DFT-PBEsol gives Al1 Ca1 Zn3(100) surface in #107 (10.4 Å thin film) a work function of 3.83 eV.
DFT-r2SCAN gives a neutral vacancy on the iridium sublattice in Co1 Ir1 W2 in #123 (32 atoms per supercell) a density of states within about 0.4 eV of the Fermi level of 0.676 states/eV per atom.